Calculated properties

Formula & Symmetry & Case & Functional & Remark & Result \\
\hline
TlSe-type In$_{0.5}$Ga$_{0.5}$Te & - & substitutional Sb on the In site (SbIn), 1 in 8 & optPBE-vdW & doubtful: it includes the strain energy of another functional's geometry & substitutional energy 1.6 eV \\
Ni3N & P6322 & S substituting for N, 16.7% S & DFT-r2SCAN & - & lattice parameter along the a axis 4.673 Å; length of lattice vector c 4.238 Å; average bond length at the dopant site (6 nearest neighbors) 2.089 Å; ΔV/V (per-atom volumes) 4.389 % \\